Simulation summary

At the r2SCAN on r2SCAN+rVV10 geometries level, a substrate-free TiO₂ film (tetragonal rutile, P42/mnm) with (100) orientation and 6 layers of cations (2×2 supercell of 54 Å², on each face 1 O sites each replaced by 2 Cl) (remark: not checked against measurements; these methods wrongly put other TiO2 phases below rutile) shows an energy with respect to rutile-structured (P42/mnm) bulk and isolated gas-phase HCl and H₂O at 0 K of 203.8 meV per cation.